Simulation summary

interstitial hydrogen in amorphous indium gallium zinc oxide (In:Ga:Zn = 2:3:1), defect charge -1, H bridging Ga and In at 1.59 and 2.16 Å respectively, H to nearest O 2.45 Å by r²SCAN (remark: a learned potential made the glass; this method's wavenumbers just missed their lab check) → maximum harmonic vibrational wavenumber of H 1819 cm-1, Bader charge of the hydrogen atom -0.44 e
an O vacancy holding one H in amorphous InGaZnO4 of low density (4.75 g/cm³), charge +1, with H bonded to Ga at 1.63 Å, In at 2.15 Å, and 2.79 Å from the nearest O by r²SCAN (remark: a learned potential made the glass; this method's wavenumbers just missed their lab check) → maximum harmonic vibrational wavenumber of H 1645 cm-1, Bader charge of the hydrogen atom -0.47 e
a-Ga-Zn-O (Ga:Zn = 1:1) containing an H_i defect, -1 charge state, H–Zn bond lengths 1.60 Å and 1.86 Å, shortest H···O distance 2.40 Å by r²SCAN (remark: a learned potential made the glass; this method's wavenumbers just missed their lab check) → maximum harmonic vibrational wavenumber of H 1653 cm-1, Bader charge of the hydrogen atom -0.44 e
an O vacancy holding one H in amorphous In-Ga-Zn oxide (In:Ga:Zn = 5:1:3), charge -1, with H bonded to Zn at 1.77 Å, In at 1.84 Å, and 2.33 Å from the nearest O by r²SCAN (remark: a learned potential made the glass; this method's wavenumbers just missed their lab check) → maximum harmonic vibrational wavenumber of H 1472 cm-1, Bader charge of the hydrogen atom -0.48 e